Computed values

HSE06+MBD (on r2SCAN+rVV10's structures) predicts that IO2 in #14 (scheme: MBD, parts: layers) has an exfoliation energy from HSE06 with many-body dispersion of 21.7 meV/Å^2.